DFT results

We ran PET-OMat-S (machine-learned potential) on intermetallic Nb2Co3Ag (Ama2) and found that its lowest zone-center optical phonon frequency (negative if imaginary) is 73.51 1/cm. When intermetallic Sc4FeZn3 (P4/mmm) is calculated with r2SCAN, the lowest zone-center optical phonon frequency (negative if imaginary) is 80.47 1/cm. When Pb4CdS3Se2 (R3m) is calculated with SevenNet-0 (machine-learned potential), the lowest zone-center optical phonon frequency (negative if imaginary) is 27.17 1/cm. When perovskite YGaO3 (Pnma) is calculated with MACE-MPA-0+D3(BJ) (machine-learned potential), the lowest zone-center optical phonon frequency (negative if imaginary) is 107.9 1/cm. We ran PET-OMat-S (machine-learned potential) on the lanthanum cobalt nickel phosphide LaCoNiP2 (I-4m2) and found that its lowest zone-center optical phonon frequency (negative if imaginary) is 111.0 1/cm. We ran PBEsol on intermetallic PdCu4 (C2/m) (remark: doubtful: it relaxed to a cell whose proportions differ from the given one's by over 8%) and found that its lowest zone-center optical phonon frequency (negative if imaginary) is 148.8 1/cm. We ran PBEsol on intermetallic Co2Cu5 (R-3m) and found that its lowest zone-center optical phonon frequency (negative if imaginary) is 53.31 1/cm. We ran PBEsol on Ga4InAs2Sb3 (I-4m2) and found that its lowest zone-center optical phonon frequency (negative if imaginary) is 33.92 1/cm.